DFT results

the reaction CH2CNC* → CH2C* + CN* on Ru(0001); harmonic transition-state theory on RPBE//rev-vdW-DF2; log10 of the forward rate constant in s⁻¹ (200 °C): 9.2; log10 of the forward rate constant in s⁻¹ (300 °C): 10.0; log10 of the forward rate constant in s⁻¹ (400 °C): 10.5; log10 of the backward rate constant in s⁻¹ (300 °C, per site at unit coverages): 1.6
splitting of Si(CH3)(OH)* into co-products CH3* and SiOH* on the (110) face of molybdenum; harmonic transition-state theory on rev-vdW-DF2 (remark: this method missed its lab check on barriers); log10 of the forward rate constant in s⁻¹ (200 °C): 7.1; log10 of the forward rate constant in s⁻¹ (300 °C): 8.1; log10 of the forward rate constant in s⁻¹ (400 °C): 8.8; log10 of the backward rate constant in s⁻¹ (300 °C, per site at unit coverages): 3.3
decomposition SiH3* → SiH2* + H* over Si-terminated PtSi(011), indexed with b < a < c; harmonic transition-state theory on rev-vdW-DF2 (remark: this method missed its lab check on barriers; the saddle has no imaginary mode on a rigid slab); log10 of the forward rate constant in s⁻¹ (200 °C): 4.3; log10 of the forward rate constant in s⁻¹ (300 °C): 5.6; log10 of the forward rate constant in s⁻¹ (400 °C): 6.5; log10 of the backward rate constant in s⁻¹ (300 °C, per site at unit coverages): 4.1
the reaction CNH2* → CNH* + H* on Si-terminated ZrSi2(021) (axes c < a < b); harmonic transition-state theory on RPBE//rev-vdW-DF2; log10 of the forward rate constant in s⁻¹ (200 °C): 6.7; log10 of the forward rate constant in s⁻¹ (300 °C): 7.8; log10 of the forward rate constant in s⁻¹ (400 °C): 8.6; log10 of the backward rate constant in s⁻¹ (300 °C, per site at unit coverages): 5.5
the reaction NH3* → NH2* + H* on Ir(111) precovered with 7.8 NH per nm², 1.03 nm² cell; harmonic transition-state theory on RPBE//rev-vdW-DF2 (remark: the reactant is unbound in this method, so this means little); log10 of the forward rate constant in s⁻¹ (200 °C): 1.0; log10 of the forward rate constant in s⁻¹ (300 °C): 3.0; log10 of the forward rate constant in s⁻¹ (400 °C): 4.4
the reaction NbCp(CO)3* → Nb(CO)3* + (Cp)* on Si-terminated NbSi2(10-12); harmonic transition-state theory on r2SCAN+rVV10//rev-vdW-DF2 (remark: the same calculation in rev-vdW-DF2 missed its lab check on barriers; the surface itself rearranges; the saddle has no imaginary mode on a rigid slab; the barrier may be too low, as DFT didn't follow the whole path; the barrier may be far too high, as the path may not begin at the reactant's lowest pose; DFT didn't follow the whole path); log10 of the forward rate constant in s⁻¹ (200 °C): -4.7; log10 of the forward rate constant in s⁻¹ (300 °C): -1.7; log10 of the forward rate constant in s⁻¹ (400 °C): 0.5
loss of one H atom from adsorbed CH3CH to the Co(0001) surface, leaving CH2CH* and H*; harmonic transition-state theory on r2SCAN+rVV10//rev-vdW-DF2 (remark: the same calculation in rev-vdW-DF2 missed its lab check on barriers); log10 of the forward rate constant in s⁻¹ (200 °C): 9.6; log10 of the forward rate constant in s⁻¹ (300 °C): 10.1; log10 of the forward rate constant in s⁻¹ (400 °C): 10.4; log10 of the backward rate constant in s⁻¹ (300 °C, per site at unit coverages): 7.6
elementary step cyclo[CH2CH2CH2CH2CH2]* → cyclo[CH2CH2CH2CH2CH]* + H* over Si-terminated RhSi(011) (MnP structure, lattice parameters b < a < c); harmonic transition-state theory on r2SCAN+rVV10//rev-vdW-DF2 (remark: the same calculation in rev-vdW-DF2 missed its lab check on barriers); log10 of the forward rate constant in s⁻¹ (200 °C): 2.6; log10 of the forward rate constant in s⁻¹ (300 °C): 4.3; log10 of the forward rate constant in s⁻¹ (400 °C): 5.5; log10 of the backward rate constant in s⁻¹ (300 °C, per site at unit coverages): 0.7; log10 of the reaction probability per collision from the gas (300 °C): -7.1
loss of one H atom from adsorbed Rh(CH2CHCH2)2 to the Rh(111) surface, leaving Rh(CH2CHCH2)(CH2CHCH)* and H*; harmonic transition-state theory on r2SCAN+rVV10//rev-vdW-DF2 (remark: the same calculation in rev-vdW-DF2 missed its lab check on barriers; the slab's lower magnetic state isn't used); log10 of the forward rate constant in s⁻¹ (200 °C): 10.7; log10 of the forward rate constant in s⁻¹ (300 °C): 11.0; log10 of the forward rate constant in s⁻¹ (400 °C): 11.3; log10 of the backward rate constant in s⁻¹ (300 °C, per site at unit coverages): 5.1
RuCl2(CO)3(ad) + Al(CH3CH(CH2)CH3)2(ad) → RuCl(CO)3(ad) + Al(CH3CH(CH2)CH3)2Cl(ad) on RuAl(100) (Al-terminated); harmonic transition-state theory on RPBE//rev-vdW-DF2; log10 of the forward rate constant in s⁻¹ (200 °C, per site at unit coverages): 4.8; log10 of the forward rate constant in s⁻¹ (300 °C, per site at unit coverages): 6.2; log10 of the forward rate constant in s⁻¹ (400 °C, per site at unit coverages): 7.2; log10 of the backward rate constant in s⁻¹ (300 °C, per site at unit coverages): 0.3
the reaction Ta(NH)I4* → TaI4* + NH* on N-terminated ε-TaN(10-11); harmonic transition-state theory on r2SCAN+rVV10//rev-vdW-DF2 (remark: the same calculation in rev-vdW-DF2 missed its lab check on barriers); log10 of the forward rate constant in s⁻¹ (200 °C): -0.6; log10 of the forward rate constant in s⁻¹ (300 °C): 1.6; log10 of the forward rate constant in s⁻¹ (400 °C): 3.3; log10 of the backward rate constant in s⁻¹ (300 °C, per site at unit coverages): -0.2
surface reaction CH2C_ads → CH2_ads + C_ads at the Al/Ni-terminated (110) surface of NiAl; harmonic transition-state theory on r2SCAN+rVV10//rev-vdW-DF2 (remark: the same calculation in rev-vdW-DF2 missed its lab check on barriers); log10 of the forward rate constant in s⁻¹ (200 °C): -4.5; log10 of the forward rate constant in s⁻¹ (300 °C): -1.4; log10 of the forward rate constant in s⁻¹ (400 °C): 0.7; log10 of the backward rate constant in s⁻¹ (300 °C, per site at unit coverages): 4.2
bimolecular step Ti(N(CH3)2)2Cl2(ad) + AlCl2(ad) → Ti(N(CH3)2)2Cl(ad) + AlCl3(ad) on the Al-terminated Al3Ti(110) slab; harmonic transition-state theory on RPBE//rev-vdW-DF2; log10 of the forward rate constant in s⁻¹ (200 °C, per site at unit coverages): 7.1; log10 of the forward rate constant in s⁻¹ (300 °C, per site at unit coverages): 8.0; log10 of the forward rate constant in s⁻¹ (400 °C, per site at unit coverages): 8.7; log10 of the backward rate constant in s⁻¹ (300 °C, per site at unit coverages): 4.1
decomposition NH2* → NH* + H* over Si-terminated IrSi(011), indexed with b < a < c; harmonic transition-state theory on optB88-vdW//rev-vdW-DF2 (remark: the same calculation in rev-vdW-DF2 missed its lab check on barriers); log10 of the forward rate constant in s⁻¹ (200 °C): -4.6; log10 of the forward rate constant in s⁻¹ (300 °C): -1.7; log10 of the forward rate constant in s⁻¹ (400 °C): 0.3; log10 of the backward rate constant in s⁻¹ (300 °C, per site at unit coverages): 8.7
reaction Ni(CH3N(CH3)CH2C(CH3)O)(dmap)* → Ni(dmap)* + CH3N(CH3)CH2C(CH3)O* on Ni/Si-terminated NiSi(111), dmap: 1-dimethylamino-2-propoxide; harmonic transition-state theory on rev-vdW-DF2 (remark: this method missed its lab check on barriers; the saddle has no imaginary mode on a rigid slab; the surface itself rearranges; further bonds break past the saddle); log10 of the forward rate constant in s⁻¹ (200 °C): 9.9; log10 of the forward rate constant in s⁻¹ (300 °C): 10.5; log10 of the forward rate constant in s⁻¹ (400 °C): 11.0; log10 of the backward rate constant in s⁻¹ (300 °C, per site at unit coverages): -5.5
MoF6 + SiI3 → MoF5 + SiFI3 reaction with all species adsorbed on the Si-terminated (112) surface of the tetragonal phase of MoSi2; harmonic transition-state theory on r2SCAN+rVV10//rev-vdW-DF2 (remark: the same calculation in rev-vdW-DF2 missed its lab check on barriers; only an estimate, as no saddle converged; further bonds break past the saddle); log10 of the forward rate constant in s⁻¹ (200 °C, per site at unit coverages): -3.4; log10 of the forward rate constant in s⁻¹ (300 °C, per site at unit coverages): -0.6; log10 of the forward rate constant in s⁻¹ (400 °C, per site at unit coverages): 1.3
the reaction Al(CH3CH(CH2)CH3)3* + TiF4* → Al(CH3CH(CH2)CH3)3F* + TiF3* on Al-terminated γ-TiAl(110); harmonic transition-state theory on rev-vdW-DF2 (remark: this method missed its lab check on barriers; a lower path, on which other bonds change too, may exist; a much lower path may exist; further bonds break past the saddle); log10 of the forward rate constant in s⁻¹ (200 °C, per site at unit coverages): -8.3; log10 of the forward rate constant in s⁻¹ (300 °C, per site at unit coverages): -4.3; log10 of the forward rate constant in s⁻¹ (400 °C, per site at unit coverages): -1.5; log10 of the backward rate constant in s⁻¹ (300 °C, per site at unit coverages): -3.8
CH3N(C)CHCH(a) → CH3N(C)CHC(a) + H(a) on CoAl(110)-Al/Co; harmonic transition-state theory on RPBE//rev-vdW-DF2 (remark: the program warned about an electronic state); log10 of the forward rate constant in s⁻¹ (200 °C): 11.3; log10 of the forward rate constant in s⁻¹ (300 °C): 11.7; log10 of the forward rate constant in s⁻¹ (400 °C): 12.0; log10 of the backward rate constant in s⁻¹ (300 °C, per site at unit coverages): 7.5
elementary step SiHOC(CH3)(CHC(CH3)(O))* → acac* + SiH* over the Co/Si-terminated CoSi(100) slab, acac: acetylacetonate; harmonic transition-state theory on r2SCAN+rVV10//rev-vdW-DF2 (remark: the same calculation in rev-vdW-DF2 missed its lab check on barriers; the barrier may be too low, as DFT didn't follow the whole path; the slab's lower magnetic state isn't used); log10 of the forward rate constant in s⁻¹ (200 °C): 1.2; log10 of the forward rate constant in s⁻¹ (300 °C): 3.4; log10 of the forward rate constant in s⁻¹ (400 °C): 4.9; log10 of the backward rate constant in s⁻¹ (300 °C, per site at unit coverages): 6.0
reaction cyclo[CH(Si)CHCHCHCH]* → (Cp)* + Si* on Si-terminated NiSi2(111); harmonic transition-state theory on optB88-vdW//rev-vdW-DF2 (remark: the same calculation in rev-vdW-DF2 missed its lab check on barriers); log10 of the forward rate constant in s⁻¹ (200 °C): 5.7; log10 of the forward rate constant in s⁻¹ (300 °C): 7.3; log10 of the forward rate constant in s⁻¹ (400 °C): 8.3; log10 of the backward rate constant in s⁻¹ (300 °C, per site at unit coverages): 3.5
loss of one I atom from adsorbed AlHI to the Cu(111) surface, leaving AlH* and I*; harmonic transition-state theory on optB88-vdW//rev-vdW-DF2 (remark: the same calculation in rev-vdW-DF2 missed its lab check on barriers; an adsorbate has partly split); log10 of the forward rate constant in s⁻¹ (200 °C): 12.0; log10 of the forward rate constant in s⁻¹ (300 °C): 12.1; log10 of the forward rate constant in s⁻¹ (400 °C): 12.1
the reaction Co(Cp)* → Co(cyclo[CCHCHCHCH])* + H* on Si-terminated CoSi2(111) precovered with 2.0 Co(Cp) per nm², 1.49 nm² cell; harmonic transition-state theory on rev-vdW-DF2 (remark: this method missed its lab check on clean surfaces' barriers; only an estimate, as no saddle converged); log10 of the forward rate constant in s⁻¹ (200 °C): -5.0; log10 of the forward rate constant in s⁻¹ (300 °C): -1.9; log10 of the forward rate constant in s⁻¹ (400 °C): 0.4; log10 of the backward rate constant in s⁻¹ (300 °C, per site at unit coverages): 1.5
WCl6* + SiH3* → WCl5* + SiH3Cl* on W(110); harmonic transition-state theory on r2SCAN+rVV10//rev-vdW-DF2 (remark: the same calculation in rev-vdW-DF2 missed its lab check on barriers; close to its periodic image, so may depend on the cell's size; only an estimate, as no saddle converged; further bonds break past the saddle); log10 of the forward rate constant in s⁻¹ (200 °C, per site at unit coverages): 9.3; log10 of the forward rate constant in s⁻¹ (300 °C, per site at unit coverages): 9.9; log10 of the forward rate constant in s⁻¹ (400 °C, per site at unit coverages): 10.3; log10 of the backward rate constant in s⁻¹ (300 °C, per site at unit coverages): -18.2
the reaction H2O* + O* → 2 OH* on Al-terminated Al3Ta(110); harmonic transition-state theory on RPBE//rev-vdW-DF2; log10 of the forward rate constant in s⁻¹ (200 °C, per site at unit coverages): 9.9; log10 of the forward rate constant in s⁻¹ (300 °C, per site at unit coverages): 10.2; log10 of the forward rate constant in s⁻¹ (400 °C, per site at unit coverages): 10.5; log10 of the backward rate constant in s⁻¹ (300 °C, per site at unit coverages): 3.4
reaction cyclo[C(C)CHCHCHCH]* → CHCHCHC(C)CH* on Ni-terminated δ-Ni2Si(100) (axes b < a < c); harmonic transition-state theory on r2SCAN+rVV10//rev-vdW-DF2 (remark: the same calculation in rev-vdW-DF2 missed its lab check on barriers); log10 of the forward rate constant in s⁻¹ (200 °C): -3.4; log10 of the forward rate constant in s⁻¹ (300 °C): -0.5; log10 of the forward rate constant in s⁻¹ (400 °C): 1.5; log10 of the backward rate constant in s⁻¹ (300 °C): 6.1
MoOBr3* → MoOBr2* + Br* on the Si-terminated Mo3Si(110) surface; harmonic transition-state theory on rev-vdW-DF2 (remark: this method missed its lab check on barriers; no saddle, as the path falls straight to the products); log10 of the forward rate constant in s⁻¹ (200 °C): 12.7; log10 of the forward rate constant in s⁻¹ (300 °C): 12.8; log10 of the forward rate constant in s⁻¹ (400 °C): 12.8; log10 of the backward rate constant in s⁻¹ (300 °C, per site at unit coverages): 9.9
Ti(NH2)Br2(a) → Ti(NH2)Br(a) + Br(a) on TiN(100)-N/Ti; harmonic transition-state theory on RPBE//rev-vdW-DF2; log10 of the forward rate constant in s⁻¹ (200 °C): 5.0; log10 of the forward rate constant in s⁻¹ (300 °C): 6.3; log10 of the forward rate constant in s⁻¹ (400 °C): 7.2; log10 of the backward rate constant in s⁻¹ (300 °C, per site at unit coverages): 10.3
CH4* → CH3* + H* on Si-terminated HfSi(210) (b < c < a); harmonic transition-state theory on r2SCAN+rVV10//rev-vdW-DF2 (remark: the same calculation in rev-vdW-DF2 missed its lab check on barriers); log10 of the forward rate constant in s⁻¹ (200 °C): 1.5; log10 of the forward rate constant in s⁻¹ (300 °C): 3.4; log10 of the forward rate constant in s⁻¹ (400 °C): 4.7; log10 of the backward rate constant in s⁻¹ (300 °C, per site at unit coverages): 9.0; log10 of the reaction probability per collision from the gas (300 °C): -7.9
the reaction SiH2I2* → SiHI2* + H* on Si-terminated TaSi2(10-12); harmonic transition-state theory on rev-vdW-DF2 (remark: this method missed its lab check on barriers; it probably has a faster way to split; no saddle was found on the path); log10 of the forward rate constant in s⁻¹ (200 °C): 12.9; log10 of the forward rate constant in s⁻¹ (300 °C): 12.9; log10 of the forward rate constant in s⁻¹ (400 °C): 12.9; log10 of the backward rate constant in s⁻¹ (300 °C, per site at unit coverages): 8.9; log10 of the reaction probability per collision from the gas (300 °C): 0.0
the reaction AlF* → Al* + F* on Al/Ir-terminated IrAl(110); harmonic transition-state theory on RPBE//rev-vdW-DF2; log10 of the forward rate constant in s⁻¹ (200 °C): -9.5; log10 of the forward rate constant in s⁻¹ (300 °C): -5.7; log10 of the forward rate constant in s⁻¹ (400 °C): -3.0; log10 of the backward rate constant in s⁻¹ (300 °C, per site at unit coverages): 9.5; log10 of the reaction probability per collision from the gas (300 °C): 0.0
SiH2* dissociation to SiH* and H* on C54-phase TiSi2(131) with mixed Si/Ti termination (indexed with a < b < c); harmonic transition-state theory on r2SCAN+rVV10//rev-vdW-DF2 (remark: the same calculation in rev-vdW-DF2 missed its lab check on barriers); log10 of the forward rate constant in s⁻¹ (200 °C): 10.1; log10 of the forward rate constant in s⁻¹ (300 °C): 10.7; log10 of the forward rate constant in s⁻¹ (400 °C): 11.1; log10 of the backward rate constant in s⁻¹ (300 °C, per site at unit coverages): 11.4
Al(CH3CH(CH2)CH3)3Br* → Al(CH3CH(CH2)CH3)3* + Br* on the Al/Sc-terminated Al3Sc(111) surface; harmonic transition-state theory on r2SCAN+rVV10//rev-vdW-DF2 (remark: the same calculation in rev-vdW-DF2 missed its lab check on barriers; only an estimate, as no saddle converged); log10 of the forward rate constant in s⁻¹ (200 °C): 9.0; log10 of the forward rate constant in s⁻¹ (300 °C): 9.7; log10 of the forward rate constant in s⁻¹ (400 °C): 10.2; log10 of the backward rate constant in s⁻¹ (300 °C, per site at unit coverages): 6.2